Simulation summary

Formula, Space group, Case, Theory, Remark, Result
Sr2SnS4, Ama2, Sn vacancy, r2SCAN+rVV10 with HSE06 band edges, further charges may be stable, zero phonon line (electron capture at charge +2) 2.02 eV; relaxation energy (electron capture at charge +2) 1.35 eV; emission peak if radiative (electron capture at charge +2) 0.68 eV; emission width at 300 K (electron capture at charge +2) 0.64 eV
Sc4HfN5, #71, "Hf_Sc + Sc_Hf antisite pair, charge: 0", r²SCAN, -, energy to exchange two nearby atoms -0.14 eV
SrCaIrAl, #160, -, r2SCAN+rVV10, -, energy of formation -0.46 eV/atom
DyRh2Ge2, #139, "(101) surface, outermost layer half a layer of Dy, subsurface Rh", r²SCAN, -, outer atoms move out from slab middle (Dy) -0.35 Å